DFT results

With r2SCAN, we obtain for tetragonal Ca$_4$Ag$_3$AuPb$_8$ (space group I-42m) a cell volume per atom of 26.5 A^3/atom.